[PBEsol] CaC2 (I4/mmm), under an applied pressure of 4 GPa: static dielectric constant = 9.2
[PBEsol] RbF (Fm-3m), at the lattice parameters of CsF: static dielectric constant = 18.1 [experiment: unstrained RbF (NaCl structure, Fm-3m): static permittivity = 6.5 (300 K, 500 Hz to 20 MHz)]
[PBEsol] PbHg3S4 (P-43m): static dielectric constant = 17.6
[PBEsol] MgZnMo2N4 (P-3m1): static dielectric constant = 25.6
[PBEsol] Cs2Rb2KCuSb2 (R-3m) (remark: doubtful): static dielectric constant = 16.1
[PBEsol] Na4HgP2 (R-3m), under uniaxial strain of +1.5% in the [0001] direction, other dimensions fixed (remark: doubtful): static dielectric constant = 10.1
[PBEsol] Sc3InN4 (Pm-3m), (001) plane strained biaxially by +1% (remark: doubtful): static dielectric constant = 75.8
[PBEsol] HgZn3S4 (P3m1), (0001) plane strained biaxially by -2% (remark: doubtful): static dielectric constant = 11.1
[r2SCAN+D3(BJ)] GaAl3P2Sb2 (Amm2) (remark: doubtful): static dielectric constant = 11.5
[r2SCAN] La6UO12 (R-3), (0001) plane strained biaxially by +1%: static dielectric constant = 18.5
[PBEsol] RbClF (I4/mmm): static dielectric constant = 8.5
[PBEsol] K2UO4 (I4/mmm), (100) plane strained biaxially by +3%: static dielectric constant = 15.2
[PBEsol] ScGaInYN4 (Pm): static dielectric constant = 12.8
[PBEsol] Sr2AuAsO6 (C2/m): static dielectric constant = 14.3
[PBEsol] TiO2 (Fd-3m): static dielectric constant = 7.1 [experiment: TiO2 (rutile, P42/mnm): static permittivity = 173 (single crystal, along the principal crystal axis)]
[PBEsol] TlYbSe2 (P63/mmc): static dielectric constant = 22.7